DFT results

DFT (LDA) run on Li5HF4 [R-3m], neutral Li vacancy (site 2 of 3), 40-atom cell finished: net spin moment of the cell = 1 μB, largest spin moment on one atom = 0.198 μB
DFT (r2SCAN) run on Zr2PdAu3 [P4mm, no. 99], neutral B interstitial defect, relative to the pure elements, supercell of 24 atoms finished: defect formation energy = 0.68 eV
DFT (r2SCAN) run on Cs4AuBr3 [Cmmm], neutral Br vacancy (site 2 of 2), 32-atom cell finished: net spin moment of the cell = 1 μB, largest spin moment on one atom = 0.021 μB
DFT (r2SCAN) run on Mg2ZnSi, slab model of the (010) surface, roughly 8 angstroms thick, using the ordered phase's crystallographic axes, outermost magnesium atoms replaced by cadmium finished: work function = 4.50 eV
hybrid DFT (HSE06) run on In6NPAs4 [Pm, no. 6], Se substitutional on As (site 2 of 4), substituted fraction x = 1/8 finished: calculated gap between filled and empty levels = 0.000 eV
DFT (PBEsol) run on Cs2NaTiCl6 [Fm-3m, no. 225], (110) slab, film thickness 7.3 Å finished: largest spin moment on one atom = 0.813 μB
r²SCAN+rVV10 run on fluorite-type nickel disilicide, Pb substitutional on Ni, substituted fraction x = 1/16 finished: density of states within about 0.4 eV of the Fermi level = 0.329 states/eV per atom
hybrid DFT (HSE06) run on CsPS3 [Immm, no. 71], neutral S vacancy defect (5-fold site), supercell size: 40 atoms finished: calculated widest gap near the Fermi level = 2.805 eV, calculated gap between filled and empty levels = 2.805 eV